Nb2IrB2 (P4/mbm) by r2SCAN => perceptual lightness L* 76, CIE 1976 a* coordinate 0.00, b* (CIELAB color) 1, colour coordinate C* (CIELAB) 1
Y2PtAu (Amm2) by r2SCAN => perceptual lightness L* 73, CIE 1976 a* coordinate 9, b* (CIELAB color) 3, colour coordinate C* (CIELAB) 9
Sr$_2$Au$_4$ZnSi$_3$ (#115) by r2SCAN => perceptual lightness L* 79, CIE 1976 a* coordinate -1, b* (CIELAB color) -1, colour coordinate C* (CIELAB) 1
CaMgPtGa (#36) by r2SCAN => perceptual lightness L* 78, CIE 1976 a* coordinate 10, b* (CIELAB color) 9, colour coordinate C* (CIELAB) 13
AuNb$_2$Se$_4$ (#156) by r²SCAN+rVV10 => perceptual lightness L* 69, CIE 1976 a* coordinate -1, b* (CIELAB color) -5, colour coordinate C* (CIELAB) 5
MoMnSb (#216) by r2SCAN => perceptual lightness L* 76, CIE 1976 a* coordinate 0.00, b* (CIELAB color) 3, colour coordinate C* (CIELAB) 3
MgAu$_{12}$Al$_6$ (#148) by r2SCAN => perceptual lightness L* 86, CIE 1976 a* coordinate 1, b* (CIELAB color) 3, colour coordinate C* (CIELAB) 3
WCuAl$_2$ (#65) by r2SCAN => perceptual lightness L* 75, CIE 1976 a* coordinate -2, b* (CIELAB color) 1, colour coordinate C* (CIELAB) 3
SrAg2Al5 (Immm) by r2SCAN => perceptual lightness L* 84, CIE 1976 a* coordinate -4, b* (CIELAB color) -1, colour coordinate C* (CIELAB) 4
Au$_2$ZnAl (#99) by r2SCAN => perceptual lightness L* 83, CIE 1976 a* coordinate 2, b* (CIELAB color) -2, colour coordinate C* (CIELAB) 3
Ca$_5$Au$_6$ (#71) by r2SCAN => perceptual lightness L* 71, CIE 1976 a* coordinate 7, b* (CIELAB color) -3, colour coordinate C* (CIELAB) 8
PdTe4 (Pmna) by r²SCAN+rVV10 => perceptual lightness L* 83, CIE 1976 a* coordinate 2, b* (CIELAB color) -1, colour coordinate C* (CIELAB) 2
Rh$_2$ZnGa$_2$ (#127) by r2SCAN => perceptual lightness L* 74, CIE 1976 a* coordinate -4, b* (CIELAB color) 4, colour coordinate C* (CIELAB) 5
SrAu$_2$Ga$_2$ (#139) by r2SCAN => perceptual lightness L* 86, CIE 1976 a* coordinate 0.00, b* (CIELAB color) 3, colour coordinate C* (CIELAB) 3
BiZn2IrO8 (Cmmm) by r2SCAN => perceptual lightness L* 64, CIE 1976 a* coordinate 2, b* (CIELAB color) 0.00, colour coordinate C* (CIELAB) 2
Hf$_4$GaPN$_2$ (#187) by r2SCAN => perceptual lightness L* 77, CIE 1976 a* coordinate 1, b* (CIELAB color) -1, colour coordinate C* (CIELAB) 2
PdZr2S4 (Fd-3m) by r2SCAN => perceptual lightness L* 69, CIE 1976 a* coordinate 6, b* (CIELAB color) 4, colour coordinate C* (CIELAB) 7
Rh$_4$PdPt$_2$ (#166) by r2SCAN => perceptual lightness L* 92, CIE 1976 a* coordinate 0.00, b* (CIELAB color) 3, colour coordinate C* (CIELAB) 3
Ti$_6$Ga$_2$As (#189) by r2SCAN => perceptual lightness L* 73, CIE 1976 a* coordinate 6, b* (CIELAB color) -2, colour coordinate C* (CIELAB) 6
Te$_2$Se (#164) by r²SCAN+rVV10 => perceptual lightness L* 98, CIE 1976 a* coordinate 0.00, b* (CIELAB color) 0.00, colour coordinate C* (CIELAB) 0.00
ScAgAu$_2$ (#59) by r2SCAN => perceptual lightness L* 79, CIE 1976 a* coordinate 0.00, b* (CIELAB color) 15, colour coordinate C* (CIELAB) 15
CoO$_2$ (cobalt dioxide) (#60) by r²SCAN+U => perceptual lightness L* 62, CIE 1976 a* coordinate 3, b* (CIELAB color) -1, colour coordinate C* (CIELAB) 3
BaCaAuTe3 (Cmcm) by r²SCAN+rVV10 => perceptual lightness L* 51, CIE 1976 a* coordinate -4, b* (CIELAB color) -13, colour coordinate C* (CIELAB) 14
LiMgGa$_4$ (#187) by r2SCAN => perceptual lightness L* 83, CIE 1976 a* coordinate -7, b* (CIELAB color) -3, colour coordinate C* (CIELAB) 8